According to r2SCAN, HfZr$_2$Cu$_3$Al$_3$ (Amm2) has a number of electrons in occupied 3p states per Al atom of 2.6 and an occupied Al 3p band center relative to the Fermi level of -3.18 eV.

At the r2SCAN level, PbCd(SeO$_4$)$_2$ (R-3) shows a number of electrons in occupied 4p states per Se atom of 1.4, a mean energy of the filled selenium 4p states measured from the valence band edge of -5.10 eV, a number of electrons in occupied 2p states per O atom of 4.9 and a mean energy of the filled oxygen 2p states measured from the valence band edge of -2.06 eV.

At the r2SCAN+rVV10 level, ordered Rb$_3$AuI$_{0.5}$Cl$_{1.5}$ (C2/m) shows a number of electrons in occupied 3p states per Cl atom of 5.8 and a mean energy of the filled chlorine 3p states measured from the valence band edge of -2.01 eV.

According to r2SCAN+rVV10, KHIBr (Pm) has a number of electrons in occupied 4p states per Br atom of 5.4 and a mean energy of the filled bromine 4p states measured from the valence band edge of -2.17 eV.

At the r2SCAN level, CrPd$_6$Te$_2$ (I4mm) shows a number of electrons in occupied 3d states per Cr atom of 4.8, an occupied Cr 3d band center relative to the Fermi level of -1.69 eV, a number of electrons in occupied 4d states per Pd atom of 9.3, an occupied Pd 4d band center relative to the Fermi level of -2.93 eV, a number of electrons in occupied 5s states per Te atom of 1.8 and an occupied Te 5s band center relative to the Fermi level of -12.14 eV.

According to r2SCAN, Ba$_3$SiO$_3$(PO$_4$)(OH) (C2) has a number of electrons in occupied 5p states per Ba atom of 5.9, a mean energy of the filled barium 5p states measured from the valence band edge of -10.32 eV, a number of electrons in occupied 1s states per H atom of 0.4, a mean energy of the filled hydrogen 1s states measured from the valence band edge of -6.60 eV, a number of electrons in occupied 3p states per Si atom of 0.9 and a mean energy of the filled silicon 3p states measured from the valence band edge of -3.29 eV.

At the r2SCAN level, LaSc$_2$Ga$_3$ (P4/mmm) shows a number of electrons in occupied 4s states per Ga atom of 1.2, an occupied Ga 4s band center relative to the Fermi level of -6.39 eV, a number of electrons in occupied 4p states per Ga atom of 2.2 and an occupied Ga 4p band center relative to the Fermi level of -2.27 eV.

According to r2SCAN, TlInF3 (I4/mmm) has a number of electrons in occupied 5p states per In atom of 0.8, a mean energy of the filled indium 5p states measured from the valence band edge of -3.32 eV, a number of electrons in occupied 2p states per F atom of 5.6 and a mean energy of the filled fluorine 2p states measured from the valence band edge of -3.82 eV.

At the r2SCAN level, HoNi4B (P6/mmm) shows a number of electrons in occupied 5d states per Ho atom of 2.3, an occupied Ho 5d band center relative to the Fermi level of -3.07 eV, a number of electrons in occupied 3d states per Ni atom of 8.8, an occupied Ni 3d band center relative to the Fermi level of -2.18 eV, a number of electrons in occupied 2p states per B atom of 2.7 and an occupied B 2p band center relative to the Fermi level of -4.57 eV.

According to r2SCAN, Nd3TaO7 (Cmcm) has a number of electrons in occupied 5d states per Nd atom of 1.2, a mean energy of the filled neodymium 5d states measured from the valence band edge of -2.39 eV, a number of electrons in occupied 5d states per Ta atom of 2.3, a mean energy of the filled tantalum 5d states measured from the valence band edge of -3.74 eV, a number of electrons in occupied 2p states per O atom of 4.9 and a mean energy of the filled oxygen 2p states measured from the valence band edge of -1.97 eV.

At the r2SCAN level, Ti4ZnInO2 (P-6m2) shows a number of electrons in occupied 3d states per Ti atom of 2.9, an occupied Ti 3d band center relative to the Fermi level of -2.18 eV, a number of electrons in occupied 3d states per Zn atom of 9.9, an occupied Zn 3d band center relative to the Fermi level of -7.12 eV, a number of electrons in occupied 5s states per In atom of 1.1 and an occupied In 5s band center relative to the Fermi level of -6.25 eV.

According to r2SCAN, Gd3NCl6 (P-1) has a number of electrons in occupied 5d states per Gd atom of 1.4, a mean energy of the filled gadolinium 5d states measured from the valence band edge of -2.41 eV, a number of electrons in occupied 4f states per Gd atom of 7.1, a mean energy of the filled gadolinium 4f states measured from the valence band edge of -3.53 eV, a number of electrons in occupied 2p states per N atom of 4.0 and a mean energy of the filled nitrogen 2p states measured from the valence band edge of -0.57 eV.

At the r2SCAN level, Zr$_3$TiN (C2/m) shows a number of electrons in occupied 4d states per Zr atom of 3.0, an occupied Zr 4d band center relative to the Fermi level of -1.41 eV, a number of electrons in occupied 3d states per Ti atom of 2.7, an occupied Ti 3d band center relative to the Fermi level of -1.51 eV, a number of electrons in occupied 2p states per N atom of 4.1 and an occupied N 2p band center relative to the Fermi level of -5.08 eV.

According to r2SCAN, Ni$_3$PS (P2$_1$/m) has a number of electrons in occupied 3d states per Ni atom of 8.8, an occupied Ni 3d band center relative to the Fermi level of -2.45 eV, a number of electrons in occupied 3p states per P atom of 3.8, an occupied P 3p band center relative to the Fermi level of -5.41 eV, a number of electrons in occupied 3p states per S atom of 4.6 and an occupied S 3p band center relative to the Fermi level of -5.14 eV.

According to r2SCAN+rVV10, CsKHfSe3 (C2/c) has a number of electrons in occupied 5p states per Cs atom of 6.0, a mean energy of the filled cesium 5p states measured from the valence band edge of -8.10 eV, a number of electrons in occupied 3p states per K atom of 6.0, a mean energy of the filled potassium 3p states measured from the valence band edge of -13.46 eV, a number of electrons in occupied 5d states per Hf atom of 2.7 and a number of electrons in occupied 4p states per Se atom of 4.9.

At the r2SCAN+rVV10 level, LaIrSb (I4$_1$md) shows a number of electrons in occupied 5d states per La atom of 2.0, an occupied La 5d band center relative to the Fermi level of -2.60 eV, a number of electrons in occupied 4f states per La atom of 0.2, an occupied La 4f band center relative to the Fermi level of -1.56 eV, a number of electrons in occupied 5d states per Ir atom of 8.2 and an occupied Ir 5d band center relative to the Fermi level of -2.27 eV.

At the r2SCAN level, MnIn4SnS8 (R3m) shows a number of electrons in occupied 3d states per Mn atom of 5.3, an occupied Mn 3d band center relative to the Fermi level of -3.66 eV, a number of electrons in occupied 5s states per In atom of 0.9, an occupied In 5s band center relative to the Fermi level of -7.33 eV, a number of electrons in occupied 5p states per In atom of 1.5 and a number of electrons in occupied 5s states per Sn atom of 1.7.

At the r2SCAN+U+rVV10 level, Sn2WF8 (C2/m) shows a number of electrons in occupied 2p states per F atom of 5.6 and a mean energy of the filled fluorine 2p states measured from the valence band edge of -5.07 eV.

According to r2SCAN, Ca$_5$V$_3$O$_{12}$F (P-1) has a number of electrons in occupied 3d states per V atom of 3.0, a mean energy of the filled vanadium 3d states measured from the valence band edge of -2.78 eV, a number of electrons in occupied 2p states per O atom of 5.0, a mean energy of the filled oxygen 2p states measured from the valence band edge of -1.68 eV, a number of electrons in occupied 2p states per F atom of 5.8 and a mean energy of the filled fluorine 2p states measured from the valence band edge of -2.39 eV.

At the r2SCAN level, Sc$_3$Ag$_2$Zn (P-3m1) shows a number of electrons in occupied 3d states per Sc atom of 1.9, an occupied Sc 3d band center relative to the Fermi level of -1.70 eV, a number of electrons in occupied 4d states per Ag atom of 9.7, an occupied Ag 4d band center relative to the Fermi level of -5.40 eV, a number of electrons in occupied 3d states per Zn atom of 9.9 and an occupied Zn 3d band center relative to the Fermi level of -7.21 eV.

At the r2SCAN+rVV10 level, Sr2La4As3O2 (I4/mmm) shows a number of electrons in occupied 4p states per As atom of 4.2, an occupied As 4p band center relative to the Fermi level of -2.66 eV, a number of electrons in occupied 2p states per O atom of 4.8 and an occupied O 2p band center relative to the Fermi level of -5.17 eV.

According to r2SCAN+rVV10, TlAtCl$_4$ (Fddd) has a number of electrons in occupied 6s states per Tl atom of 2.0, a mean energy of the filled thallium 6s states measured from the valence band edge of -3.48 eV, a number of electrons in occupied 6p states per Tl atom of 0.7, a number of electrons in occupied 6p states per At atom of 3.8, a number of electrons in occupied 3p states per Cl atom of 5.4 and a mean energy of the filled chlorine 3p states measured from the valence band edge of -2.51 eV.

According to r2SCAN, ScAl3Ge3 (R-3) has a number of electrons in occupied 4p states per Ge atom of 3.2 and an occupied Ge 4p band center relative to the Fermi level of -3.16 eV.

According to r2SCAN+rVV10, Bi$_4$Po$_3$Se$_3$ (Cm) has a number of electrons in occupied 6s states per Bi atom of 2.0, a mean energy of the filled bismuth 6s states measured from the valence band edge of -10.73 eV, a number of electrons in occupied 6p states per Bi atom of 2.5, a number of electrons in occupied 6p states per Po atom of 4.2, a mean energy of the filled polonium 6p states measured from the valence band edge of -2.28 eV and a number of electrons in occupied 4p states per Se atom of 4.6.